{"formula": "monoclinic hafnia", "sg": "P21/c, no. 14", "case": "interstitial B, μ_tot(q = +1) = 0 μB, μ_tot(q = 0) = 1 μB", "xc": "HSE06 hybrid DFT", "remark": "one charge is never the lowest (negative U); the host also self-traps holes; such energies were too low in their lab check", "Eem for hole capture at q = 0 (vertical, if radiative) [eV]": 3.61}